Computed values

Crystal  Space group  Functional  Remark  E_mix (ref. ScSe and PbSe, both Fm-3m) [meV/atom]
ScPb3Se4  Pm-3m, no. 221  PBE  doubtful: the cell and its end members may not have kept one structure  145.7